Calculated properties

Calculations on a nearest-neighbor Al_Si–Cuᵢ pair in alpha-quartz silicon dioxide [P3₂21, No. 154] (charge 0, atom: Al with 4 O at 1.70 to 1.78 Å, part of the defect) with r2SCAN ΔSCF (remark: such values missed their lab check, which had only other elements) yield a core-level Al 2p binding-energy shift (relative to Al on Si's site at charge -1) of 1.44 eV, an initial-state part of the Al 2p shift (relative to Al on Si's site at charge -1) of 1.48 eV and a final-state (screening) part of the Al 2p shift (relative to Al on Si's site at charge -1) of -0.04 eV.
With r2SCAN+rVV10 on r2SCAN geometries, we obtain for an extra Sc atom in amorphous fluorosilicate glass (SiOF) with 7% F (charge 0, mean over cells' lowest sites) (remark: not checked against measurements; the glass is a bond-switching model) a solution energy (against bulk Sc) of 0.73 eV and a solution energy (against a free Sc atom) of -3.47 eV.
With HSE, we obtain for Pd on Si's site in zinc-blende SiGe [F-43m] (an ordered alloy, charge +1, spin 1/2, about C3v symmetry, nucleus: Ge with 3 Si at 2.39 Å and 1 Pd at 2.43 Å, with the most spin) (remark: sensitive to the k-mesh; the isotropic part lacks core polarization) a principal ⁷³Ge hyperfine value (smallest in size) of -36.9 MHz, a principal ⁷³Ge hyperfine value (middle in size) of -36.9 MHz and a principal ⁷³Ge hyperfine value (largest in size) of -80.8 MHz.
Calculations on a Ga atom (bonded to 4 O; to 5 O without the defect; 2.38 Å from the defect) at an O vacancy (charge 0; the missing O was bonded to 2 Ga and 1 Zn; nearest metals Ga at 1.7 Å, Zn at 1.7 Å, Ga at 2.4 Å, Ga at 3.2 Å and Ga at 3.5 Å) in amorphous oxide of Ga and Zn in the atomic ratio 2:1 with r²SCAN (remark: not checked against measurements; a learned potential made the glass; with the core hole its sign may differ) yield an initial-state Ga 1s binding-energy shift (relative to its element's mean in the defect-free film) of 0.38 eV and an initial-state Ga 1s binding-energy shift (relative to the same atom without the defect) of 0.35 eV.
Calculations on a nearest-neighbor N_O–Vac_Al pair in theta-aluminium oxide (charge +3, spin 1/2, on the Al site with 4 O at a mean 1.77 Å and the O site with 3 Al at a mean 1.83 Å, about Cs symmetry, nucleus: O with 1 N at 1.32 Å and 1 Al at 1.89 Å, 1.32 Å from the atom with the most spin, mean of 2 alike) with HSE yield a principal ¹⁷O hyperfine value (smallest in size) of 5.20 MHz, a principal ¹⁷O hyperfine value (middle in size) of 9.01 MHz, a principal ¹⁷O hyperfine value (largest in size) of -88.8 MHz and a core-polarization part of the isotropic ¹⁷O hyperfine coupling of 23.7 MHz.
With r2SCAN+rVV10, we obtain for the TiC(100)-supported In_3 cluster (bare support) (lowest flat-lying form) a shortest In-In distance within the cluster of 3.15 Å, a shortest distance to a surface C atom of 2.68 Å, a net Bader charge on the cluster of 0.66 e, a net Hirshfeld spin moment on the cluster of 0.0 μB and an adhesion energy against the free cluster frozen in this shape (positive if bound) of 4.81 eV.
Calculations on an ordered monolayer of the amine C8H19N (R-NH2 → RNH2*, R = octyl) on bare La₂O₃(0001) in its hexagonal polymorph with r2SCAN+rVV10 on rev-vdW-DF2 geometries (remark: this kind of calculation missed its lab check) yield a packing density with the lowest energy per molecule (out of 2.99, 3.74 and 4.99) of 3.74 molecules/nm².
With RPBE on r2SCAN geometries, we obtain for a recoil event initiated on the aluminum sublattice of aluminium antimonide [F-43m, No. 216] (bonded to 4 Sb, 144-atom cell at 0 K, kicked along [-1 -0.72 0.65], 11° from pointing at a bonded neighbour, on a line that passes 0.5 Å from the Sb atom 2.6 Å ahead, one trajectory after a recoil of 18.8 eV) (remark: not checked against measurements; run without spin, though a magnetic state lies lower) an energy stored in the relaxed damage of 3.51 eV.
With r2SCAN on HSE06 geometries, we obtain for Rh_Ga in gallium(III) nitride (charge 0, spin 1, about C3v symmetry, nucleus: N with 4 Ga at 1.94 to 1.95 Å, 4.93 Å from the atom with the most spin, mean of 6 alike) (remark: in a test radical the isotropic part was over 25% off the all-electron value) an isotropic ¹⁴N hyperfine coupling a of 2.36 MHz and an axial ¹⁴N hyperfine coupling b (A∥ = a + 2b) of 0.36 MHz.
With ωB97M-V/SMD//B3LYP-D4 with no outer waters, we obtain for the aqueous conversion of [Ru(C6H5O7)(OH)(H2O)2] (octahedral, triplet, ligand bound by 1 alcohol O and 2 carboxyl O, protonated at carboxyl O) to [Ru(C6H6O7)(OH)2(H2O)] (trigonal bipyramidal, singlet, ligand bound by 1 alcohol O and 1 carboxyl O, protonated at carboxyl O ×2) (balanced by liquid water; ligand, in any protonation state: citrate) (remark: not checked against measurements) a standard Gibbs energy change at 25 °C of 17.2 kJ/mol.
With r2SCAN + Boltzmann transport with a constant mean free path, we obtain for CaCu9Cd2 [P4/mbm] (r2SCAN structure) (remark: this method missed its lab check) an ordinary weak-field Hall coefficient at 295 K (negative if electron-like) (field along a) of -0.653 ×10⁻¹⁰ m³/C, an ordinary weak-field Hall coefficient at 295 K (negative if electron-like) (field along c) of -1.98 ×10⁻¹⁰ m³/C and an ordinary weak-field Hall coefficient at 295 K (negative if electron-like) (averaged over directions) of -1.09 ×10⁻¹⁰ m³/C.
Calculations on a near-interface V_Si for SiO₂ on polar-face 4H-SiC (model 3) (5.8 Å into the 4H-SiC from interface 1, the Si face, (0001), of 4H-SiC against SiO2, at a site bonded to 4 C) with HSE (remark: one site in one model; the defect moves or rebonds away from this site; includes a wider rearrangement of the stack; this method missed its lab check) yield a transition level above valence band of amorphous SiO2 (+1/0) of 4.50 eV and a transition level below conduction band of amorphous SiO2 (+1/0) of 2.97 eV.
Calculations on a nearest-neighbor F_O–O_N pair in disilicon dinitride oxide [Cmc2₁, No. 36] (charge +1, spin 1/2, about C1 symmetry, nucleus: N with 3 Si at 1.71 to 1.74 Å, 1.71 Å from the atom with the most spin) with HSE (remark: this charge is never the stable one) yield a principal ¹⁴N hyperfine value (smallest in size) of 19.8 MHz, a principal ¹⁴N hyperfine value (middle in size) of 20.0 MHz, a principal ¹⁴N hyperfine value (largest in size) of 27.0 MHz and a core-polarization part of the isotropic ¹⁴N hyperfine coupling of -1.69 MHz.
Calculations on N/WSi₂(112) (tetragonal, Si-terminated) (the most weakly bound atom of an adsorbed layer of 9.7 N atoms/nm² (8 per cell), with the others left on the surface, most stable site) with rev-vdW-DF2 (remark: the layer reconstructs the surface, and other reconstructions may be lower; metastable, as a structure with one of the layer's atoms under the surface lies lower) yield a vibrational frequency of N in the fixed host (lowest of three modes) of 332 cm⁻¹, a vibrational frequency of N in the fixed host (middle of three modes) of 479 cm⁻¹ and a vibrational frequency of N in the fixed host (highest of three modes) of 862 cm⁻¹.
Calculations on the reaction CH2CH2I* → C2H4* + I* on Pt(111) with rev-vdW-DF2 (remark: this method missed its lab check) yield an activation barrier from the adsorbed reactant of 0.06 eV.
Calculations on a nearest-neighbor Mg_Zn–N_O pair in indium gallium zinc oxide [P2/m, No. 10] (with its cations ordered, on the O site with 2 Ga + 2 Zn neighbours at a mean 1.99 Å, net spin 2 μB at charge +3 and 1 μB at charge +2, in a metastable form at charge +3) with HISS (remark: one charge is never the lowest (negative U); the pair isn't bound at some charges) yield a mass-weighted displacement ΔQ between the charge states (+3/+2) of 3.43 amu^½ Å and a largest displacement of an atom between the charge states (+3/+2) of 0.19 Å.
With r2SCAN+rVV10//rev-vdW-DF2, we obtain for the elementary step Si₃H₈(ads) → SiH₃SiH₂SiH₂(ads) + H(ads) on PF₃-precovered (2.9 nm⁻²) δ-Ni₂Si(100) with Ni termination, indexed in the b < a < c setting (1.05 nm² cell) (remark: the same calculation in rev-vdW-DF2 missed its lab check on clean surfaces' barriers; the layer rearranges into a higher form than its reference, and a lower one may exist) an energy of the transition state relative to the gas-phase reactant of -3.38 eV and an energy of the transition state less that on the clean surface, both relative to the gas of 0.55 eV.
With RPBE//rev-vdW-DF2, we obtain for CHOH on the Mo/Si-terminated (110) surface of tetragonal MoSi₂ (remark: the same calculation in rev-vdW-DF2 missed its lab check) a formation energy (against CH4(g), H2O(g) and H2(g)) of 2.20 eV.
With rev-vdW-DF2, we obtain for solid Ag(C8H23Si3)(C11H20N2) (C8H23Si3 has SMILES CC[Si-]([Si](C)(C)C)[Si](C)(C)C, C11H20N2 has SMILES CC(C)(C)n1[c-][n+](C(C)(C)C)cc1) (molecular crystal, space group P-1, 2 formula units per primitive cell) (remark: this method missed its lab check on differences between like compounds) a change in zero-point energy on sublimation of -3.4 kJ/mol.
Calculations on HfN(100), Hf/N-terminated: cyclo[CCHCHCHCH]* → cyclo[CCCHCHCH]* + H* with optB88-vdW//rev-vdW-DF2 (remark: the same calculation in rev-vdW-DF2 missed its lab check) yield an activation barrier from the adsorbed reactant of 1.72 eV.
With HISS, we obtain for interstitial H near the interface of orthorhombic Hf0.5Zr0.5O2(100) on amorphous SiO2 (1.8 Å into the amorphous SiO2 from interface 1, bonded to 1 O at charge +1, bonded to 1 Si at charge -1) (remark: one site in one model; the same calculation in HSE06 missed its lab check) a transition level above valence band of orthorhombic Hf0.5Zr0.5O2 (+1/-1) of 4.36 eV.
Calculations on a Ga atom (bonded to 4 O; 3.59 Å from the defect) at an O vacancy holding two H (charge +2; as one H on metal and a hydroxyl; the missing O was bonded to 1 In, 1 Ga and 1 Zn; nearest metals Ga at 2.1 Å, Zn at 2.2 Å, In at 2.7 Å, Ga at 2.8 Å and Zn at 3.1 Å) in amorphous phase of In-Ga-Zn-O with 1:4:1 cation stoichiometry with r²SCAN (remark: not checked against measurements; a learned potential made the glass; without the cell's charged background, about 0.2 eV higher per unit of positive charge; with the core hole its sign may differ) yield an initial-state Ga 1s binding-energy shift (relative to its element's mean in the defect-free film) of 0.65 eV and an initial-state Ga 1s binding-energy shift (relative to the same atom without the defect) of 0.25 eV.
Calculations on a surface Mo atom (bonded to 10 Mo, and to Al of the adsorbate; 0.1 Å below the adsorbate-free surface's top heavy atom) beside the adsorbed product of the step AlHMe2 → AlMe2* + H* on bare Mo(110) (coverage 0.89 per nm²) with r2SCAN on r2SCAN+rVV10 geometries (remark: the product may have lower forms) yield a Bader charge of Mo (ground state) of -0.37 e and a Bader charge of Mo (with the core hole, counting its charge) of -0.81 e.
With optB88-vdW//rev-vdW-DF2, we obtain for NH2 adsorbed on Ir(111) precovered with 1.9 hfac per nm² (1.61 nm² cell, hfac: hexafluoroacetylacetonate) (remark: the same calculation in rev-vdW-DF2 missed its lab check on clean surfaces; the layer rearranges into a higher form than its reference, and a lower one may exist; the clean surface's cell may differ in width) a change in adsorption energy from the clean surface (positive if weaker) of -0.08 eV.
Calculations on O at a vacancy trap on the Ti sublattice of RuTi intermetallic [Pm-3m, No. 221] with PBEsol on rescaled r2SCAN geometries (remark: not checked against measurements) yield a log10 of the vacancies per host atom needed to trap half of the O (100 °C) of -18.5, a log10 of the vacancies per host atom needed to trap half of the O (400 °C) of -10.7 and a log10 of the vacancies per host atom needed to trap half of the O (800 °C) of -7.1.
Calculations on a C atom (in C5H7O2, which has no bond to the surface; bonded to O and 2 C; one of 2 alike) of reacted acetylacetone (enol) (split into C5H7O2 (with no bond to the surface) and H (on N)) on AlN(10-10), with one NH2 on each top Al and one H on each top N (coverage 1.08 per nm²) with PBEsol ΔSCF on r2SCAN+rVV10 geometries (remark: its lab check passed, but had no case like this; other products may be lower) yield a core-level C 1s binding energy (from the vacuum level of the adsorbate-free surface, calibrated to one measured line) of 290.69 eV.
With HSE, we obtain for Cl on Sb's site in Al4Sb3As [P-43m] (an ordered alloy, with the pure elements as reservoirs) (remark: not checked against measurements) a formation energy with Fermi level in mid gap of 0.72 eV, a most stable charge with Fermi level in mid gap of 0.00 e, a formation energy with Fermi level at valence band top (charge +2) of -0.70 eV and a formation energy with Fermi level at valence band top (charge 0) of 0.72 eV.
With r2SCAN on r2SCAN+rVV10 geometries, we obtain for the reaction Si-N + HCl → Si-Cl + H-N of one molecule with one Si-N bond in Hf₂Si₂O₅N₂ with an amorphous structure (at one 1.75 Å bond picked for a low transition state, with the attacked Si bonded to 2 O and 2 N, and the leaving N to 3 Si at angles of 110° and 120° to the bond) (remark: barely checked against measurements; a learned potential made the glass; other bonds change too; probably about 0.2 eV too low, to judge by coupled cluster on molecules; the search is unsure in glasses with a metal; includes the molecule's move from another atom, where it may react more easily; the attacked bond doesn't fully break; a higher saddle may lie on the way) an activation barrier (from the molecule's lowest state beside the bond) of 0.51 eV.
With r2SCAN+rVV10 on rescaled rev-vdW-DF2 geometries, we obtain for Zn in place of one Ni atom 1.7 Å below the ferromagnetic Ni(100) surface (remark: the same calculation in rev-vdW-DF2 missed its lab check on pure metals) a substitution energy (Zn taken from solid Zn, Ni returned to ferromagnetic solid Ni) of -0.32 eV and a segregation energy (from the like site 5.2 Å deep, negative if this site is favored) of 0.09 eV.
With HSE06 on r2SCAN geometries, we obtain for an O atom (bonded to 1 Ga and 2 Zn; 2.87 Å from the defect) at an O vacancy holding one H (charge -1; as H on metal; the missing O was bonded to 1 Ga and 3 Zn; nearest metals Zn at 1.6 Å, Zn at 2.2 Å, Zn at 2.2 Å, Ga at 2.3 Å and Zn at 3.3 Å) in amorphous oxide of Ga and Zn in the atomic ratio 1:5 (remark: such values missed their lab check; a learned potential made the glass; it may ionize in a larger cell; metals trap two of the electrons, and in HSE06 such forms are almost never as stable as charge +1) a quadrupole coupling C_Q of ¹⁷O of 4.99 MHz.
With GGA-PBEsol, we obtain for gallium atoms randomly occupying aluminum lattice sites in scandium trialuminide [Pm-3m, No. 221] (5.8 per 100 lattice sites, or 8% of the Al sites) a density of 3.34 g/cm³ and a volume change from the perfect crystal with as many sites (uncertain by 0.5 points or more) of -0.5 %.
Calculations on the homogeneous gas-phase protolytic reaction between BCl₂I and HI producing BClI₂ and HCl with PW6B95-D3(BJ)//ωB97X-D3(BJ) (remark: the same calculation in ωB97M-V missed its lab check on activation energies) yield an activation enthalpy at 298 K (from separated reactants, singlet path) of 97.1 kJ/mol.